crystal & space group & system & functional & remark & result \\
\hline
GaP & - & zinc dopant on a gallium site paired with a magnesium dopant on a gallium site (ZnGa–MgGa), charge -1, spin 1/2, about Cs symmetry, nucleus: Zn with 4 P at 2.34 to 2.40 Å, part of the defect, 2.36 Å from the atom with the most spin & PBEsol on HSE06 geometries & probably depends on the cell's size & quadrupole coupling eQVzz/h of ⁶⁷Zn 11.4 MHz; net spin on the atom (in its Voronoi cell) 0.026 electrons \\
amorphous SiO₂ with one OH group per six Si atoms (Si₃₆O₇₅H₆ model) & - & reaction Si-O + HBr → Si-Br + H-O of one molecule with one Si-O bond, a single typical 1.59 Å bond between the attacked Si (bound to 4 O) and the leaving O (bound to 2 Si, bond angle 172°) & PBE0-D3(BJ) on r²SCAN+rVV10 geometries & the same calculation in r2SCAN+rVV10 missed its lab check on reaction energies; the glass is a bond-switching model; the attacked bond doesn't fully break & reaction energy (from the free gas and the empty glass, negative if favourable) 1.28 eV \\
niobium-doped Ga₂O₃ in the α (R-3c) phase (Nb on 3.12% of Ga sites, 1.3×10²¹ Nb atoms per cm³) & - & regularly spaced neutral dopants, constrained to the pristine r2SCAN cell, no SO coupling & HSE06 on r²SCAN geometries & not checked against measurements & shift of the valence band edge on doping (aligned at the host's cores) -0.034 eV; spectral weight kept by the valence band edge 97 %; share of the valence band edge on Nb 0.1 %; spin splitting of the valence band edge (minority minus majority) 0.008 eV; shift of the conduction band edge on doping (aligned at the host's cores) 0.105 eV; spectral weight kept by the conduction band edge 97 % \\
amorphous Ga-Zn-O with Ga:Zn = 2:1 & - & O atom (bonded to 3 Ga; 3.61 Å from the defect) at an O vacancy with two H 3.4 and 5.8 Å away (charge +2; as one H on metal and a hydroxyl; the missing O was bonded to 2 Ga and 1 Zn; the metals nearest to the vacant site are Ga at 1.7 Å, Ga at 2.0 Å, Zn at 2.2 Å, Ga at 3.3 Å and Zn at 3.4 Å) & r2SCAN & such values missed their lab check; a learned potential made the glass; includes a lasting rearrangement of the glass & quadrupole coupling C_Q of ¹⁷O 4.61 MHz; field-gradient asymmetry η 0.29 \\
CoSi₂ & Fm3̄m & brittle cleavage along a (111) sheet of Ge solutes occupying Si lattice sites, fluorite-type structure, 2.05 Ge per nm² (1 per 4 primitive surface cells), charge-neutral cell, cleaved between atomic planes 1.53 Å apart, Si-terminated on both sides & r2SCAN & - & rigid separation energy (at a rigid opening of 0.25 Å) 0.393 J/m²; rigid separation energy (at a rigid opening of 0.41 Å) 0.836 J/m²; rigid separation energy (at a rigid opening of 0.45 Å) 0.950 J/m²; rigid separation energy (at a rigid opening of 0.65 Å) 1.492 J/m²; rigid separation energy (at a rigid opening of 0.9 Å) 2.063 J/m²; rigid separation energy (at a rigid opening of 1.4 Å) 2.755 J/m² \\
Hf diffusion along the Σ3 (111)[1-10] symmetric tilt grain boundary in fcc Cu & - & - & r2SCAN & this method missed its lab check & segregation energy from its most stable site in bulk Cu (negative if bound) 0.05 eV \\
amorphous multicomponent oxide with In, Ga and Zn cations in a mole ratio of 2:1:3 & - & Zn atom (bonded to 5 O; 2.15 Å from the defect) at an O vacancy with two H 3.6 and 3.9 Å away (charge +2; as one H on metal and a hydroxyl; the missing O was bonded to 1 In and 3 Zn; the metals nearest to the vacant site are Zn at 1.7 Å, Zn at 2.2 Å, Zn at 2.2 Å, In at 2.5 Å and Zn at 3.0 Å) & r2SCAN & such values missed their lab check; a learned potential made the glass & quadrupole coupling C_Q of ⁶⁷Zn -24.1 MHz; field-gradient asymmetry η 0.76 \\
C & Fd3̄m & osmium at a substitutional site (OsC), charge +1, spin 1/2, about D2d symmetry, nucleus: C with 4 C at 1.54 to 1.56 Å, 2.97 Å from the atom with the most spin, mean of 8 alike & HSE06 & - & principal ¹³C hyperfine value (smallest in size) -0.11 MHz; principal ¹³C hyperfine value (middle in size) -1.96 MHz; principal ¹³C hyperfine value (largest in size) -2.03 MHz; core-polarization part of the isotropic ¹³C hyperfine coupling 0.19 MHz \\